Simulation summary

ωB97X-D3(BJ) gives the product complex of the gas-phase ligand exchange Ta(CH3)3Br2 + Al(CH3)3 → Ta(CH3)4Br + Al(CH3)2Br (singlet) a r(Al–Br) for the bond made in the reaction of 2.43 Å and a Mayer bond order (MBO) of the Al–Br bond created during the reaction of 0.65.